Compound  Space group  System  Method  Remark  Formation energy [eV/atom]  measured
Ti₃SiGe₅  C2  -  PET-MAD-S 1.6 (machine-learned potential)  -  -0.40  -
Hf3Zr2S4Se6  Cm  -  PET-OMAD-S (machine-learned potential)  doubtful: it includes the strain energy of another functional's geometry  -1.44  -
CuInSbS4  Imma  -  r²SCAN  -  -0.47  -
Au₃O₄  P2₁/c  -  DFT-LDA  doubtful: it includes the strain energy of another functional's geometry  -0.22  -
HfZrBr₄Cl₂  C2  -  DFT-LDA  doubtful: it includes the strain energy of another functional's geometry  -1.89  -
MgPb₂S₃  Immm  -  GGA-PBEsol  -  -0.82  -
GaInAs2  Pmc21  -  PET-OMat-S (machine-learned potential)  -  -0.27  -
SnWMoS₆  Cm  -  MACE-MPA-0+D3(BJ) (machine-learned potential)  -  -0.63  -
TaIrGe  P-43m  -  HSE  doubtful: it includes the strain energy of another functional's geometry  -0.48  -
Ru₂Co₂CuAl₅  P4/mmm  -  MACE-MPA-0 (machine-learned potential)  -  -0.57  -
Zr₆IrBi₂  P-62m  -  GGA-PBEsol  -  -0.54  -
InGa₄Al  C2/m  -  HSE  doubtful: it includes the strain energy of another functional's geometry  0.09  -
PtNi₃Ge₂  P4mm  -  MACE-MPA-0 (machine-learned potential)  -  -0.31  -
CuAu5Sn4  I4  -  BLYP  doubtful: it includes the strain energy of another functional's geometry  0.08  -
CoRhPtAl₄  C2/m  -  GGA-PBEsol  -  -0.78  -
CoNi₂Zn  P4/mmm  -  GGA-PBEsol  -  -0.10  -
Pb4SnGeBr12  C2/m  -  r2SCAN-L  doubtful: it includes the strain energy of another functional's geometry  -1.03  -
Hf₂Zr₃Se₇Te₃  Cm  two-dimensional crystal, 1-layer slab  PET-OMat-S (machine-learned potential)  doubtful: it includes the strain energy of another functional's geometry  -1.20  -
La₂Y₄Sn₃N₂  I-4m2  -  GGA-PBEsol  -  -1.07  -
V2GaC  R-3m  -  r²SCAN  -  -0.54  -
ScBi₂SbSe₆  Cm  -  PET-MAD-S 1.6+D3(BJ) (machine-learned potential)  -  -0.77  -
Li₃Al₂GaO₆  Cm  -  MS-PBEl  -  -2.25  -
CeCu2In  Fm-3m  -  MACE-MPA-0 (machine-learned potential)  -  -0.25  -
CaZn3Ge2  C2/m  -  HSE  doubtful: it includes the strain energy of another functional's geometry  -0.23  -
PdP₂S₆  C2  two-dimensional crystal, 1-layer slab  r²SCAN  doubtful: it includes the strain energy of another functional's geometry  -0.25  -
Mg₂GaPN₄  Pmn2₁  -  PET-OMAD-S+D3(BJ) (machine-learned potential)  -  -1.00  -
Sc₄HfN₅  Immm  -  r2SCAN+SOC  doubtful: it includes the strain energy of another functional's geometry  -2.20  -
tin(IV) oxide  P6₃22  -  HSE  -  -1.34  SnO2 (tetragonal, P42/mnm): formation enthalpy -580.7 kJ/mol (298 K)
HgZnSe2  Pmn21  -  HSE  -  -0.58  -
Zn₂Se₃O  Pn-3m  -  MACE-MPA-0 (machine-learned potential)  -  0.06  -
YSc₂Te₄  C2/m  -  SevenNet-l3i5 (machine-learned potential)  -  -1.34  -
Fe₆Co  I4/mmm  -  GGA-PBEsol  -  -0.01  -